Computed values

Formula & Space group & Case & Theory & Result \\
\hline
(110)-oriented tetragonal yttrium niobium nitride Y$_{4}$NbN$_{5}$ surface & I4 & 15.8 Å slab & DFT (LDA) & work function 0.95 eV \\
Y2Ni2Se & R-3m & - & DFT (PBEsol) & lowest optical phonon at the zone centre (negative if imaginary) 93.47 cm⁻¹ \\
(10-10)-oriented hexagonal calcium palladium arsenide Ca$_{2}$Pd$_{6}$As$_{3}$ surface & P-62m & 12.6 Å slab & HSEsol & density of states within about 0.2 eV of the Fermi level 0.180 states/eV per atom \\
tetragonal Ta$_{2}$Mo intermetallic & I4/mmm & (110) slab, 6.8 Å slab & r2SCAN+SOC & work function 4.75 eV \\